We ran Boltzmann transport at a constant relaxation time (r2SCAN's bands fitted to HSE06's, with spin-orbit coupling) on PbSb$_{2}$Te$_{4}$ in R$\bar{3}$m, #166 (temperature: 600, bands: hse06) and found that its thermopower of the undoped material at 600 K is -13 μV K⁻¹.

When Ba$_{2}$ZnSb$_{2}$ in Ibam, #72 (temperature: 600, bands: hse06) is calculated with Boltzmann transport at a constant relaxation time (r2SCAN's bands fitted to HSE06's, with spin-orbit coupling), the thermopower of the undoped material at 600 K is 128 μV K⁻¹.

When RhSbTe in P2$_{1}$3, #198 (temperature: 600, bands: hse06) is calculated with Boltzmann transport at a constant relaxation time (r2SCAN's bands fitted to HSE06's, with spin-orbit coupling), the thermopower of the undoped material at 600 K is 420 μV K⁻¹.

We ran Boltzmann transport at a constant relaxation time (r2SCAN's bands fitted to HSE06's, with spin-orbit coupling) on Pb$_{3}$CdSe$_{4}$ in R$\bar{3}$m, #166 (temperature: 600, bands: hse06) and found that its thermopower of the undoped material at 600 K is -42 μV K⁻¹.

We ran a constant relaxation time in r2SCAN with spin-orbit coupling on LiGe$_{3}$SbTe$_{5}$ in R3m, #160 (temperature: 600) and found that its thermopower of the undoped material at 600 K is 41 μV K⁻¹.